Calculated properties

formula; case; functional; remark; result
HfO₂:Sr (Pca2₁, 3.12% cation-site substitution, 1.56% of O sites vacant for charge balance); (111) film at +2% biaxial strain, one quasi-random Hf31SrO63 cell, lowest unconstrained path found for polarization reversal in 32 formula units; r2SCAN+rVV10; -; "cell volume per cation at the saddle point 33.94 Å^3; theoretical band gap (at the transition state) 4.50 eV"
charge-compensated Sr-doped tetragonal ZrO₂ (P42/nmc) with Sr on 3.12% of cation sites and vacancies on 1.56% of O sites; clamped to the polar phase's (001) plane at -2% biaxial strain, in its own lowest orientation, one quasi-random Zr31SrO63 cell; r2SCAN+rVV10; -; "crystal volume per cation-sublattice site 33.56 Å^3; mean in-plane stress (tensile positive) -3.3 GPa"
polar orthorhombic (Pca21) Hf0.5Zr0.5O2 with C on 3.12% of the cation sites; stress-free, one quasi-random Zr16Hf15CO64 cell; r2SCAN+rVV10; -; "crystal volume per cation-sublattice site 33.55 Å^3; average anion off-centering along the polar direction, relative to the fluorite sites 0.274 Å"
wurtzite-structure AlN containing 8.33 at.% indium and 8.33 at.% lutetium relative to total cations; stress-free, one quasi-random Al40In4Lu4N48 cell; r2SCAN+rVV10; -; "crystal volume per cation-sublattice site 22.35 Å^3; unit-cell c/a ratio 1.593; average internal structural parameter u 0.3832"
antipolar orthorhombic (Pbca) Hf₀.₅Zr₀.₅O₂ doped with 6.25 cat.% Ga, charge-compensated by oxygen vacancies on 1.56% of the O sites; clamped to the polar phase's (111) plane at 0% biaxial strain, in its own lowest orientation, one quasi-random Hf15Zr15Ga2O63 cell; r2SCAN+rVV10; -; "crystal volume per cation-sublattice site 33.09 Å^3; mean in-plane stress (tensile positive) 0.2 GPa"
polar o-Hf₀.₅Zr₀.₅O₂ with 6.25% of the cations replaced by Ge; (111) film at -2% biaxial strain, one quasi-random Hf15Zr15Ge2O64 cell, uniform polarization reversal through the tetragonal structure; r2SCAN+rVV10; the tetragonal structure is distorted; "cell volume per cation at the saddle point 33.20 Å^3; theoretical band gap (at the transition state) 4.64 eV"
rock salt AlN with Yb on 4.17% of the cation sites; stress-free, one quasi-random Al46Yb2N48 cell; r2SCAN+rVV10; -; crystal volume per cation-sublattice site 16.95 Å^3
ZrO₂:Gd (Pca2₁, 6.25% cation-site substitution, 1.56% of O sites vacant for charge balance); (001) film at -1% biaxial strain, one quasi-random Zr30Gd2O63 cell; r2SCAN+rVV10; -; "crystal volume per cation-sublattice site 33.94 Å^3; average anion off-centering along the polar direction, relative to the fluorite sites 0.264 Å; mean in-plane stress (tensile positive) -4.5 GPa"
wurtzite-structure GaN containing 16.7 at.% magnesium and 16.7 at.% hafnium relative to total cations; (0001) film at +2% biaxial strain, one quasi-random Ga32Mg8Hf8N48 cell; r2SCAN+rVV10; -; "crystal volume per cation-sublattice site 24.74 Å^3; unit-cell c/a ratio 1.528; average internal structural parameter u 0.3916; mean in-plane stress (tensile positive) 5.9 GPa"
wurtzite-structure GaN containing 8.33 at.% strontium and 8.33 at.% titanium relative to total cations; stress-free, one quasi-random Ga40Sr4Ti4N48 cell; r2SCAN+rVV10; -; "crystal volume per cation-sublattice site 23.99 Å^3; unit-cell c/a ratio 1.610; average internal structural parameter u 0.3799"
AlN (wurtzite), B content 8.33% of cation sites; (0001) film at -2% biaxial strain, one quasi-random Al44B4N48 cell, lowest unconstrained path found for polarization reversal in 48 formula units; r2SCAN+rVV10; -; "cell volume per cation at the saddle point 19.75 Å^3; lattice parameter ratio c/a of the transition-state structure 1.689; theoretical band gap (at the transition state) 4.71 eV"
antipolar orthorhombic (Pbca) Hf0.5Zr0.5O2 with Y on 6.25% of the cation sites, compensating vacancies on 1.56% of the O sites and uncompensated vacancies on 3.12% of the O sites; stress-free, one quasi-random Hf15Zr15Y2O61 cell; r2SCAN+rVV10; -; crystal volume per cation-sublattice site 33.50 Å^3
wurtzite GaN with Zn on 33.3% of the cation sites and Nb on 16.7% of the cation sites; stress-free, one quasi-random Ga24Zn16Nb8N48 cell, lowest unconstrained path found for polarization reversal in 48 formula units; r2SCAN+rVV10; -; "cell volume per cation at the saddle point 24.41 Å^3; lattice parameter ratio c/a of the transition-state structure 1.609; theoretical band gap (at the transition state) 1.42 eV"
tetragonal HfO₂ in P42/nmc with Y at 6.25% of the cation sites, compensating O vacancies at 1.56% and non-compensating O vacancies at 1.56% of the O sites; stress-free, one quasi-random Hf30Y2O62 cell; r2SCAN+rVV10; the tetragonal cell is distorted, and is tetragonal only on average; crystal volume per cation-sublattice site 33.24 Å^3
polar orthorhombic (Pca21) ZrO2 with Mg on 3.12% of the cation sites and compensating vacancies on 1.56% of the O sites; (111) film at 0% biaxial strain, one quasi-random Zr31MgO63 cell, lowest unconstrained path found for polarization reversal in 32 formula units; r2SCAN+rVV10; -; "cell volume per cation at the saddle point 33.84 Å^3; theoretical band gap (at the transition state) 4.39 eV"
HfO₂ (Pbcn, SG 60) with zirconium at 25% of cation sites; stress-free, one quasi-random Hf24Zr8O64 cell; r2SCAN+rVV10; -; crystal volume per cation-sublattice site 36.58 Å^3